Crystal & Symmetry & Case & Theory & Remark & Result & observed \\
\hline
cubic Zr4CoPd4Sn4 & P-43m & - & r2SCAN & - & computed band gap 0.00 eV & - \\
tetragonal BaY2Bi2O & P4/mmm & - & r²SCAN+rVV10 & - & formation energy -1.83 eV per atom & - \\
orthorhombic RbF & Cmcm & - & r2SCAN & - & density 4.17 g/cm³; energy above competing phases 48 meV/atom; cohesive energy 3.64 eV/atom & RbF (NaCl structure, Fm-3m): density 3.8665 g/cm³, cohesive energy 3.54 eV per atom \\
orthorhombic Ni2MoO6 & C222 & - & r²SCAN+U & - & formation energy -1.36 eV per atom & - \\
hexagonal MnSb2Se5 & P63/mmc & - & r²SCAN+rVV10 & - & density 5.62 g/cm³; energy above competing phases 98 meV/atom; cohesive energy 3.16 eV/atom; states at Fermi level 0.02 per eV per atom & - \\
orthorhombic CeMnFeB6 & Imm2 & (1 2 1) slab & r2SCAN & - & surface energy 2.09 J/m² & - \\
tetragonal Mn2NiGa & - & - & r2SCAN & - & largest atomic moment 3.66 μB; magnetisation 0.10 T; size of the spin polarisation at Fermi level 1 %; lead of parallel spins over the best other order -176 meV per magnetic atom & - \\
cubic SrTe & I-43m & - & r²SCAN+rVV10 & - & volume 33.6 Å³ per atom & - \\
tetragonal GaV2O4 & I41md & - & r²SCAN+U & - & formation energy -2.37 eV per atom & - \\
D022 TiAl3 & - & - & r2SCAN & - & volume 15.7 Å³ per atom & - \\
tetragonal KMn2AsTe & I4mm & - & HSE06 & - & computed least direct gap 1.87 eV; computed band gap with spin-orbit coupling 1.69 eV & - \\
triclinic Hg2OS & P1 & - & r²SCAN+rVV10 & - & density 8.86 g/cm³; energy above competing phases 16 meV/atom; cohesive energy 2.40 eV/atom; states at Fermi level 0.02 per eV per atom & - \\
LiMn4FeW2O12 & P1 & - & r²SCAN+U & - & bulk modulus 142 GPa & - \\
orthorhombic BiScSnO5 & Pnma & - & r²SCAN+rVV10 & - & computed band gap 2.79 eV & - \\
TaMoO4 & P2/c & - & HSE06 & - & computed least direct gap 2.75 eV & - \\
tetragonal CuTiSbS4 & I-42d & - & r²SCAN+rVV10 & - & magnetic moment 0.00 μB per atom & - \\
trigonal Hf2Cu7 & P3m1 & non-spin-polarized & r2SCAN & - & density 10.86 g/cm³; cohesive energy 4.56 eV/atom; states at Fermi level 0.459 per eV per atom & - \\
Lu6MgSnO12 & Pa-3 & no spin & HSE06 & - & computed band gap 4.14 eV & - \\
tetragonal Ti4Fe2Pd3Sn4 & P42/nmc & - & r2SCAN & - & density 7.70 g/cm³; energy above competing phases 18 meV/atom; cohesive energy 4.59 eV/atom; states at Fermi level 0.22 per eV per atom & - \\
orthorhombic ThFe2GeC & Cmcm & - & PBEsol & - & shear modulus 85 GPa; Young's modulus 220 GPa & - \\
Ca2SiO4 & Pna21 & - & r2SCAN & - & computed band gap 5.09 eV & - \\
monoclinic Mg2Ga2O5 & C2/m & - & r2SCAN & - & volume 10.0 Å³ per atom & - \\
trigonal Al4GeC2 & P-3m1 & - & r2SCAN & - & formation energy 0.12 eV per atom & - \\
orthorhombic La2Re3O9 & Imma & - & HSE06 & - & largest atomic moment 1.29 μB; magnetisation 0.00 T; lead of parallel spins over the best other order -367 meV per magnetic atom & - \\
tetragonal Ru3Ge & I-4 & - & r2SCAN & - & volume 14.0 Å³ per atom & - \\
monoclinic LaAg5In2 & Cm & - & r2SCAN & - & density 8.85 g/cm³; energy above competing phases 14 meV/atom; cohesive energy 3.13 eV/atom; states at Fermi level 0.43 per eV per atom & - \\
YCoIn2 & Pmma & - & r2SCAN & the magnetic order is undecided & largest atomic moment 1.95 μB; magnetisation 0.24 T; size of the spin polarisation at Fermi level 5 %; lead of parallel spins over the best other order 1 meV per magnetic atom & - \\
Na2Mg(CO3)2 & R-3 & - & HSE06 & - & formation energy -1.95 eV per atom & - \\
orthorhombic TiCu3Si3 & Cmcm & - & r2SCAN & - & volume 12.7 Å³ per atom & - \\
triclinic RuO2(NO2)(NO3) & P-1 & - & r²SCAN+rVV10 & - & density 3.08 g/cm³; energy above competing phases 153 meV/atom; cohesive energy 3.99 eV/atom & - \\
Ag5BiSeS3 & P-1 & - & r²SCAN+rVV10 & - & formation energy -0.19 eV per atom & - \\
BaMg4O5 & I-4 & - & r2SCAN & - & density 3.81 g/cm³; energy above competing phases 209 meV/atom; cohesive energy 5.04 eV/atom & - \\